the monoclinic MnGa2F6(11-1) surface (C2/c) (F (out of GaF4) termination above Ga, GaF3 (out of GaF4) and F, from the bulk band edges) was studied in hybrid DFT (HSE06), where its E_vac − E_CBM equals 2.67 eV. The (100) surface of Na2UO4 (Pbam) (ending in O over O and Na, from the bulk band edges) was studied in DFT (r2SCAN), where its E_vac − E_CBM equals 4.07 eV. Within DFT (r2SCAN), the trigonal La6MnSn2S14(10-10) surface (P3) (S termination above S, La, SnS, S, La and S, from the bulk band edges) is found to have an E_vac − E_CBM of 3.63 eV. Within r2SCAN+U, the h-MnInO3(11-20) surface (P6_3cm) (Mn3O5 termination above O, from the bulk band edges) is found to have an E_vac − E_CBM of 4.35 eV. the beta-RbMnCl3·2H2O(021) surface (ClH termination above RbMnClH2O2, from the bulk band edges) was studied in r2SCAN+U, where its E_vac − E_CBM equals 1.72 eV. The (010) surface of Lu2Cu(SO4)2(TeO3)2 (P-1) (ending in O over 2 O, from the bulk band edges) was studied in DFT (r2SCAN), where its E_vac − E_CBM equals 4.83 eV. Within hybrid DFT (HSE06), the orthorhombic In4AsP3(100) surface (Amm2) (In2AsP termination above In2P2, from the bulk band edges) is found to have an E_vac − E_CBM of 4.34 eV. Within hybrid DFT (HSE06), the β-CoSO4(100) surface (O termination above S and 3 O, from the bulk band edges) is found to have an E_vac − E_CBM of 5.36 eV. the rhombohedral Ti2FeNiSb2(10-11) surface (R3m) (Sb termination above Ti and Ni, from the bulk band edges) was studied in hybrid DFT (HSE06), where its E_vac − E_CBM equals 3.70 eV. Within DFT (r2SCAN), the (71-1) surface of Al4TiO8 (C2/m) (ending in AlO2 (out of Al4TiO8) over Al3TiO6 (out of Al4TiO8) and Al4TiO8, from the bulk band edges) is found to have an E_vac − E_CBM of 4.84 eV. the monoclinic Ca3Al2As4(10-1) surface (C2/c) (Al termination above CaAs, from the bulk band edges) was studied in DFT (r2SCAN), where its E_vac − E_CBM equals 2.57 eV. Within r2SCAN+rVV10, the orthorhombic AgC6F5(310) surface (Cmcm) (F (out of C2F2) termination above F (out of C2F2), C, CF (out of C2F), F, C (out of C2F), F, C2F (out of C2F2), C, 2 Ag, C, C2F (out of C2F2) and C, from the bulk band edges) is found to have an E_vac − E_CBM of 3.46 eV. The (1-10) surface of Y3CuO6 (P-1) (ending in O over O and O, from the bulk band edges) was studied in hybrid DFT (HSE06), where its E_vac − E_CBM equals 4.74 eV. Within hybrid DFT (HSE06), the monoclinic Ag2CdSiSeS3(110) surface (Cm) (half a plane of Se termination above Ag, from the bulk band edges) is found to have an E_vac − E_CBM of 4.79 eV. Within DFT (r2SCAN), the (100) surface of KBrO4 (Pnma) (ending in O (out of 3 O) over Br, 2 O (out of 3 O), K, O, O, K and 3 O, from the bulk band edges) is found to have an E_vac − E_CBM of 4.72 eV. the rhombohedral BiSbTe3(0001) surface (R3m) (Te termination above Bi, from the bulk band edges) was studied in hybrid DFT (HSE06), where its E_vac − E_CBM equals 4.48 eV. the triclinic ZnIn2TeSe3(001) surface (P1) (half a plane of In termination above 2 Se, from the bulk band edges) was studied in r2SCAN+rVV10, where its E_vac − E_CBM equals 4.55 eV. Within hybrid DFT (HSE06), the (10-2) surface of Mg5Si2O8F2 (P21/c) (ending in F over Mg, from the bulk band edges) is found to have an E_vac − E_CBM of 0.49 eV. The (010) surface of CoCl2·H2O (Pna21) (ending in H over O, from the bulk band edges) was studied in hybrid DFT (HSE06), where its E_vac − E_CBM equals 3.96 eV. The (10-110) surface of hexagonal GeSb2Te4 (R-3m) (ending in Te over Sb, from the bulk band edges) was studied in hybrid DFT (HSE06), where its E_vac − E_CBM equals 3.99 eV. Within hybrid DFT (HSE06), the (101) surface of Ge5TeSe4 (C2/m) (ending in Ge5TeSe4 over Ge5TeSe4, from the bulk band edges) is found to have an E_vac − E_CBM of 3.68 eV. Within hybrid DFT (HSE06), the orthorhombic ZrSnS3(001) surface (Pnma) (S termination above Sn, from the bulk band edges) is found to have an E_vac − E_CBM of 4.36 eV. the tetragonal Ba2OTe(101) surface (P4/nmm) (Te termination above Ba, from the bulk band edges) was studied in r2SCAN+rVV10, where its E_vac − E_CBM equals 3.20 eV. The (100) surface of C4H3KN2O4 (C2/c) (ending in 4 N over OH, from the bulk band edges) was studied in hybrid DFT (HSE06), where its E_vac − E_CBM equals 2.90 eV. Within r2SCAN+rVV10, the monoclinic Ag2Al2Te3Se(110) surface (C2) (Te termination above Al, Te and Al, from the bulk band edges) is found to have an E_vac − E_CBM of 3.97 eV. Within DFT (r2SCAN), the tetragonal AgZn2AlSe4(110) surface (I-42m) (Se termination above 2 Zn, from the bulk band edges) is found to have an E_vac − E_CBM of 4.35 eV. the alpha-AlF3(10-14) surface (R-3c) (F termination above AlF, from the bulk band edges) was studied in hybrid DFT (HSE06), where its E_vac − E_CBM equals 3.63 eV. The (010) surface of β-Ga2Se3 (Cc) (ending in half a plane of Ga2Se2 over GaSe, from the bulk band edges) was studied in DFT (r2SCAN), where its E_vac − E_CBM equals 4.57 eV. Within hybrid DFT (HSE06), the monoclinic Zn2Te3O8(001) surface (C2/c) (O termination above Te, from the bulk band edges) is found to have an E_vac − E_CBM of 1.92 eV. Within hybrid DFT (HSE06), the orthorhombic GeVO4(110) surface (Cmmm) (O termination above V, from the bulk band edges) is found to have an E_vac − E_CBM of 5.05 eV. Within hybrid DFT (HSE06), the orthorhombic BiCuPtS3(010) surface (P2_12_12_1) (BiCuPtS3 termination above BiCuPtS3, from the bulk band edges) is found to have an E_vac − E_CBM of 4.41 eV. The (001) surface of SrMnO3 (C2221) (ending in SrO over O and Mn, from the bulk band edges) was studied in hybrid DFT (HSE06), where its E_vac − E_CBM equals 1.80 eV.